First-principles data

1. La4BiS7 [#115], external pressure of 3 GPa: DFT-HSE06 calculated band gap 0.00 eV
2. Y2CrAlO6 [#123]: DFT-HSE06 (remark: not the ground state) calculated band gap 2.76 eV
3. HfGeSe [#129]: WC calculated band gap 0.00 eV
4. K2CuC2O6 [#43], external pressure of 3 GPa: GW (G₀W₀@r2SCAN) calculated band gap 4.73 eV